First-principles data

r2SCAN+U+rVV10 predicts that MnSn$_3$Br$_6$Cl$_2$ (C2/m, No. 12) has an electrons per atom (filled shells, Mn 3d) of 5.2, a band centre from the valence band top (filled shells, Mn 3d) of -3.98 eV, an electrons per atom (filled shells, Sn 5s) of 2.0, a band centre from the valence band top (filled shells, Sn 5s) of -5.16 eV, an electrons per atom (filled shells, Sn 5p) of 1.4 and an electrons per atom (filled shells, Br 4p) of 5.4.
r²SCAN predicts that Au8In2Ge (Immm) has an electrons per atom (filled shells, Au 5d) of 9.7, a band centre from the Fermi level (filled shells, Au 5d) of -4.66 eV, an electrons per atom (filled shells, In 5s) of 1.4, a band centre from the Fermi level (filled shells, In 5s) of -5.94 eV, an electrons per atom (filled shells, In 5p) of 2.2 and a band centre from the Fermi level (filled shells, In 5p) of -4.11 eV.
r²SCAN predicts that Li3Bi2PuSe6 (C2/m) has an electrons per atom (filled shells, Bi 6s) of 2.0, a band centre from the valence band top (filled shells, Bi 6s) of -10.34 eV, an electrons per atom (filled shells, Bi 6p) of 2.2, an electrons per atom (filled shells, Pu 6d) of 2.0, an electrons per atom (filled shells, Pu 5f) of 5.3 and a band centre from the valence band top (filled shells, Pu 5f) of -0.55 eV.
r²SCAN predicts that ZrTiBi (Cmcm) has an electrons per atom (filled shells, Zr 4d) of 3.3, a band centre from the Fermi level (filled shells, Zr 4d) of -1.82 eV, an electrons per atom (filled shells, Ti 3d) of 2.9, a band centre from the Fermi level (filled shells, Ti 3d) of -1.27 eV, an electrons per atom (filled shells, Bi 6s) of 1.6 and a band centre from the Fermi level (filled shells, Bi 6s) of -11.85 eV.
r²SCAN predicts that Fr$_3$La(AsO$_4$)$_2$ (P-3m1, No. 164) has an electrons per atom (filled shells, As 4p) of 1.2, a band centre from the valence band top (filled shells, As 4p) of -3.95 eV, an electrons per atom (filled shells, O 2p) of 5.0 and a band centre from the valence band top (filled shells, O 2p) of -1.60 eV.
r²SCAN gives VMoB$_3$ (Cmcm, No. 63) an electrons per atom (filled shells, V 3d) of 3.9, a band centre from the Fermi level (filled shells, V 3d) of -2.75 eV, an electrons per atom (filled shells, Mo 4d) of 5.1, a band centre from the Fermi level (filled shells, Mo 4d) of -4.52 eV, an electrons per atom (filled shells, B 2p) of 2.5 and a band centre from the Fermi level (filled shells, B 2p) of -6.04 eV.
r²SCAN predicts that Ti2Co3Ni3 (Pmmm) has an electrons per atom (filled shells, Ti 3d) of 3.0, a band centre from the Fermi level (filled shells, Ti 3d) of -2.71 eV, an electrons per atom (filled shells, Co 3d) of 7.8, a band centre from the Fermi level (filled shells, Co 3d) of -2.24 eV, an electrons per atom (filled shells, Ni 3d) of 8.8 and a band centre from the Fermi level (filled shells, Ni 3d) of -2.32 eV.
r²SCAN gives Rh$_3$SnB (P4/mbm, No. 127) an electrons per atom (filled shells, B 2p) of 2.3 and a band centre from the Fermi level (filled shells, B 2p) of -4.79 eV.